| compound | method | remark | transition-state Hf–Cl bond length for the bond being broken [Å] | TS Cl···H distance (bond formation) [Å] | transition-state imaginary-mode wavenumber with immobile slab atoms, sign dropped [cm^-1] | q_Bader(ads) at the TS [e] | zero-point vibrational energy correction to the forward reaction barrier [eV] |
|---|---|---|---|---|---|---|---|
| reaction Hf(NH2)CpCl3* + H* → Hf(NH2)CpCl2* + HCl* on Hf/N-terminated HfN(100) | rev-vdW-DF2 | a reactant or product has no intact minimum | 2.58 | 1.83 | 542 | -1.05 | -0.12 |